DFT (r2SCAN) run on KV3O8 [P21/m] finished: me* (DOS) = 4.5 m_e, effective density of states in the conduction band at 300 K = 2.4e+20 per cm³, energy distance from the lowest conduction band to the next = 0.31 eV, mh* = 7.6 m_e, m*_DOS,h = 7.2 m_e, effective DOS Nv (T = 300 K) = 4.8e+20 per cm³
DFT (r2SCAN) run on Cu4O(SeO3)3 [P-1] finished: me* (DOS) = 6.2 m_e, effective density of states in the conduction band at 300 K = 3.9e+20 per cm³, separation between the lowest conduction band and the next one of the same spin = 0.05 eV, mh* = 34 m_e, m*_DOS,h = 11 m_e, effective DOS Nv (T = 300 K) = 8.9e+20 per cm³
DFT (r2SCAN) run on Al6Ge5 [R-3c] finished: me* (DOS) = 1.4 m_e, effective density of states in the conduction band at 300 K = 4.2e+19 per cm³, energy distance from the lowest conduction band to the next = 0.16 eV, mh* = 0.38 m_e, m*_DOS,h = 1.1 m_e, effective DOS Nv (T = 300 K) = 2.8e+19 per cm³
r2SCAN+rVV10 run on Cs2PdH2 [Pnnm] finished: me* (DOS) = 1.5 m_e, effective density of states in the conduction band at 300 K = 4.7e+19 per cm³, energy distance from the lowest conduction band to the next = 0.22 eV, mh* = 3.8 m_e, m*_DOS,h = 5.9 m_e, effective DOS Nv (T = 300 K) = 3.6e+20 per cm³
r2SCAN+U run on Li3CrO4 [Pc] finished: me* (DOS) = 6.6 m_e, effective density of states in the conduction band at 300 K = 4.3e+20 per cm³, separation between the lowest conduction band and the next one of the same spin = 0.02 eV, ΔE from CBM to opposite-spin CBM = 0.90 eV, mh* = 14 m_e, m*_DOS,h = 7.2 m_e
DFT (r2SCAN) run on Na3Sc2IrO6 [C2/m] finished: me* (DOS) = 7.7 m_e, effective density of states in the conduction band at 300 K = 5.4e+20 per cm³, energy distance from the lowest conduction band to the next = 0.02 eV, mh* = 4.4 m_e, m*_DOS,h = 6.3 m_e, effective DOS Nv (T = 300 K) = 4e+20 per cm³
r2SCAN+rVV10 run on RbYGeSe3 [P21/m] finished: me* (DOS) = 1.2 m_e, effective density of states in the conduction band at 300 K = 3.4e+19 per cm³, energy distance from the lowest conduction band to the next = 0.82 eV, mh* = 0.93 m_e, m*_DOS,h = 3.6 m_e, effective DOS Nv (T = 300 K) = 1.7e+20 per cm³
r2SCAN+rVV10 run on CsRb2Ag3P2 [R-3m] finished: me* (DOS) = 0.36 m_e, effective density of states in the conduction band at 300 K = 5.4e+18 per cm³, energy distance from the lowest conduction band to the next = 0.52 eV, mh* = 0.91 m_e, m*_DOS,h = 1.8 m_e, effective DOS Nv (T = 300 K) = 6.3e+19 per cm³
r2SCAN+rVV10 run on C9H10ClN3O5Ru [P-1] finished: me* (DOS) = 12 m_e, effective density of states in the conduction band at 300 K = 1e+21 per cm³, energy distance from the lowest conduction band to the next = 0.20 eV, mh* = 10 m_e, m*_DOS,h = 8.5 m_e, effective DOS Nv (T = 300 K) = 6.3e+20 per cm³
DFT (r2SCAN) run on Li4GeO4 [Cmcm] finished: me* (DOS) = 0.58 m_e, effective density of states in the conduction band at 300 K = 1.1e+19 per cm³, energy distance from the lowest conduction band to the next = 1.62 eV, mh* = 3.4 m_e, m*_DOS,h = 4.9 m_e, effective DOS Nv (T = 300 K) = 2.8e+20 per cm³
DFT (r2SCAN) run on LaYV2O8 [I-4m2] finished: me* (DOS) = 1.3 m_e, effective density of states in the conduction band at 300 K = 3.5e+19 per cm³, energy distance from the lowest conduction band to the next = 0.64 eV, mh* = 2.8 m_e, m*_DOS,h = 11 m_e, effective DOS Nv (T = 300 K) = 9.6e+20 per cm³
r2SCAN+rVV10 run on Tl3LaEr2Te6 [C2/m] finished: me* (DOS) = 2.9 m_e, effective density of states in the conduction band at 300 K = 1.2e+20 per cm³, energy distance from the lowest conduction band to the next = 0.00 eV, mh* = 0.25 m_e, m*_DOS,h = 0.24 m_e, effective DOS Nv (T = 300 K) = 3e+18 per cm³
r2SCAN+rVV10 run on C10H10ClNO3 [P21] finished: me* (DOS) = 5.7 m_e, effective density of states in the conduction band at 300 K = 3.4e+20 per cm³, energy distance from the lowest conduction band to the next = 0.00 eV, mh* = 2.8 m_e, m*_DOS,h = 3.4 m_e, effective DOS Nv (T = 300 K) = 1.6e+20 per cm³
r2SCAN+rVV10 run on (NH4)2Mo4O13 [P-1] finished: me* (DOS) = 11 m_e, effective density of states in the conduction band at 300 K = 9.6e+20 per cm³, energy distance from the lowest conduction band to the next = 0.02 eV, mh* = 24 m_e, m*_DOS,h = 14 m_e, effective DOS Nv (T = 300 K) = 1.2e+21 per cm³
r2SCAN+U run on CuMgMn3O8 [Cm] finished: me* (DOS) = 4.6 m_e, effective density of states in the conduction band at 300 K = 2.5e+20 per cm³, separation between the lowest conduction band and the next one of the same spin = 0.10 eV, mh* = 3.1 m_e, m*_DOS,h = 4.8 m_e, effective DOS Nv (T = 300 K) = 2.6e+20 per cm³
DFT (r2SCAN) run on Ba2InF8 [C2/m] finished: me* (DOS) = 9.4 m_e, effective density of states in the conduction band at 300 K = 7.2e+20 per cm³, mh* = 14 m_e, m*_DOS,h = 22 m_e, effective DOS Nv (T = 300 K) = 2.7e+21 per cm³, spacing between the uppermost valence band and the next one of like spin = 0.00 eV